Ca2RhIn3 (space group R-3m) was studied in DFT (r2SCAN), where its DOS near EF (about ±0.4 eV) equals 0.488 states/eV per atom.
KTiF₂Cl₂ (space group P4/mmm) was studied in OFR2, where its DOS near EF (about ±0.4 eV) equals 0.384 states/eV per atom, its spin polarisation near the Fermi level equals 98.99 % and its maximum local spin moment equals 0.900 μB.
Within DFT (r2SCAN), ordered W₀.₅Mo₁.₅CuAl₅ (space group Cmmm) is found to have a DOS near EF (about ±0.4 eV) of 0.130 states/eV per atom.
intermetallic SrNi₄Cu₈ (space group C2/m) was studied in DFT (LDA), where its DOS near EF (about ±0.4 eV) equals 0.610 states/eV per atom.
Pb substituting for In in MgPd3In3 (space group R-3m) (1 in 12) was studied in rev-vdW-DF2, where its DOS near EF (about ±0.4 eV) equals 0.413 states/eV per atom.
Within DFT-PBEsol, ordered Zr₄PtIn₁.₅Ga₁.₅ (space group I4/mmm) is found to have a DOS near EF (about ±0.4 eV) of 0.679 states/eV per atom, a GH of 52.63 GPa, a Hill Young's modulus EH of 137.4 GPa, a highest Gamma-point phonon wavenumber of the calculated cell of 246.0 cm^-1, a mixing energy relative to Zr₄PtIn₃ and Zr₄PtGa₃ in the P4/mmm structure of 24.38 meV/atom and an isotropic Poisson ratio (VRH) of 0.305.
Ca2MgNi2 (space group C2/m) was studied in hybrid DFT (HSE06), where its DOS near EF (about ±0.4 eV) equals 0.342 states/eV per atom.
Zr substituting for Sc in ScTi2InC (space group P2/m) (1 in 6) was studied in DFT-PBEsol, where its DOS near EF (about ±0.4 eV) equals 0.679 states/eV per atom.
Within HISS, a Ti(Zn)× center in intermetallic TiNbZn₄ (space group F4̄3m) (24-site supercell) is found to have a DOS near EF (about ±0.4 eV) of 0.670 states/eV per atom.
Within DFT (LDA), Mn substituting for Ru in Ti3Ru2Fe (space group P4/mmm) (25% Mn) (remark: doubtful: the average over energy may be far from the value at the Fermi level itself, and can even change the other way) is found to have a DOS near EF (about ±0.4 eV) of 0.518 states/eV per atom.
intermetallic La₃AlTl₃Sn₂ (space group Cm) was studied in TM, where its DOS near EF (about ±0.4 eV) equals 0.383 states/eV per atom.
Within DFT-PBEsol, Pb₃GeSi₄C₄Sn₄ (space group C2) (remark: doubtful: it relaxed to a cell whose proportions differ from the given one's by over 8%) is found to have a DOS near EF (about ±0.4 eV) of 0.188 states/eV per atom and a mixing energy relative to GeSiCSn and PbSiCSn in the I212121 structure of 25.02 meV/atom.
Cu2In3Ga (space group P-4m2) was studied in HISS, where its DOS near EF (about ±0.4 eV) equals 0.256 states/eV per atom.
intermetallic SrAu₂In (space group R3̄m) was studied in DFT (LDA), where its DOS near EF (about ±0.4 eV) equals 0.453 states/eV per atom.
Within hybrid DFT (HSE06), a Ge(Si) center in Mn5Si3-type pentaniobium trisilicide (1 in every 12 substituted) (remark: doubtful: the cells may differ in a second way, such as a distortion that only some of them made, so their differences needn't come from the stated change) is found to have a DOS near EF (about ±0.4 eV) of 0.402 states/eV per atom.
Within DFT-PBEsol, intermetallic Pd₉Sn₂Pb (space group P3̄m1) is found to have a DOS near EF (about ±0.4 eV) of 0.459 states/eV per atom and a mixing energy relative to Pd₃Sn and Pd₃Pb in the Pm3̄m structure of 1.893 meV/atom.
Within r2SCAN+rVV10, a Mn(Ni) center in intermetallic Mo₂RuNi (space group P4/mmm) (1 in every 8 substituted) is found to have a DOS near EF (about ±0.4 eV) of 0.678 states/eV per atom, a spin polarisation near the Fermi level of -7.33 %, a total magnetization of the cell of 3.279 μB and a maximum local spin moment of 3.225 μB.
W substituting for Ti in TiRh3 (space group Pm-3m) (1 in 8) was studied in AM05, where its DOS near EF (about ±0.4 eV) equals 0.828 states/eV per atom.
A Pb(Ti) center (site 3 of 3) in hafnium titanium nitride Hf₂Ti₅N₇ (space group R3̄m) (20% Pb-doped) was studied in DFT (LDA), where its DOS near EF (about ±0.4 eV) equals 0.300 states/eV per atom.
A Zr(Hf)× center (site 4 of 4) in ordered Hf₀.₈Zr₀.₂S₁.₆Te₀.₄ (space group P3m1) (45-site supercell) was studied in OFR2 (remark: doubtful), where its DOS near EF (about ±0.4 eV) equals 0.232 states/eV per atom.
the barium lanthanum aluminum germanide BaLaAl₂Ge₂ (space group P3̄m1) was studied in HISS, where its DOS near EF (about ±0.4 eV) equals 0.350 states/eV per atom.
Within r2SCAN+SOC, Zr3NbSi4C8 (space group Pm) is found to have a DOS near EF (about ±0.4 eV) of 0.218 states/eV per atom.
Within DFT (r2SCAN), Ti5CrN6 (space group C2/m) (remark: not the ground state) is found to have a DOS near EF (about ±0.4 eV) of 0.387 states/eV per atom, a spin polarisation near the Fermi level of 2.36 % and a maximum local spin moment of 2.313 μB.
Within optB88-vdW, CuCrO₄ (copper chromate) (space group Cmcm) is found to have a DOS near EF (about ±0.4 eV) of 0.454 states/eV per atom, a spin polarisation near the Fermi level of -37.02 % and a maximum local spin moment of 0.509 μB.
A V(S)× center (site 2 of 3) in NbWS₃Te (space group Pm) (36-site supercell) was studied in r2SCAN-L, where its DOS near EF (about ±0.4 eV) equals 0.412 states/eV per atom.
A neutral Sr vacancy in SrCa6Mg2 (space group P4/mmm) (36-atom cell) was studied in r2SCAN+SOC, where its DOS near EF (about ±0.4 eV) equals 1.034 states/eV per atom.
Within DFT (r2SCAN), a neutral Y vacancy (11-fold site) in Y6Ga2Al (space group P-62m) (27-atom cell) is found to have a DOS near EF (about ±0.4 eV) of 1.035 states/eV per atom.
ordered Sc₃.₅Ga₁.₅N (space group Cmmm) was studied in hybrid DFT (HSE06), where its DOS near EF (about ±0.4 eV) equals 0.327 states/eV per atom.
A Zrᵢ× center in zirconium sulfide Zr₂S₃ (space group P3̄1c) (40-site supercell) was studied in GFN1-xTB (tight binding), where its DOS near EF (about ±0.4 eV) equals 2.239 states/eV per atom.
Within DFT (r2SCAN), a Teᵢ× center in NaZr₂AsTe₂ (space group R3̄m) (24-site supercell) is found to have a DOS near EF (about ±0.4 eV) of 0.270 states/eV per atom.
A P(Te) center (next to 3 Ti) in titanium manganese telluride TiMnTe₄ (space group P3̄m1) (1 in every 16 substituted) was studied in rVV10, where its DOS near EF (about ±0.4 eV) equals 0.556 states/eV per atom, its spin polarisation near the Fermi level equals -11.21 %, its total magnetization of the cell equals 11.08 μB and its maximum local spin moment equals 3.039 μB.
the gold silicide Au₂Si (space group Fm3̄m) was studied in DFT (LDA), where its DOS near EF (about ±0.4 eV) equals 0.360 states/eV per atom.